With a search for surface states (r2SCAN), we obtain for Mg4Mo2O9 (P-3c1, #165) (remark: the crystal distorts in a learned potential) a theoretical energy range of the band gap covered by surface states of 0.11 eV, a theoretical band gap narrowing due to occupied surface states of 0.00 eV and a theoretical extension of empty surface states into the gap from the conduction band edge of 0.11 eV.
Calculations on Fe2Mo3O12 (Pbcn) with r2SCAN+U yield a max. atomic moment of 4.03 μ_B, a magnetic polarization J of 0.00 T and an energy gain of the FM state over the most stable alternative spin configuration of -7 meV per magnetic atom. When Fe2Mo3O12 (monoclinic, P21/c) is measured, the ordered moment is 4.34 μB (for Fe, 2 K, average over the Fe sites, powder neutron diffraction).